Calculated properties

Formula  System  Method  Remark  C_Q(¹¹⁵In) [MHz]
InGaZnO4 in the amorphous state  In atom (bonded to 5 O at 2.09 to 2.31 Å), defect-free quenched configuration #8  r2SCAN with semicore states  such values missed their lab check, which had only other elements; a learned potential made the glass  486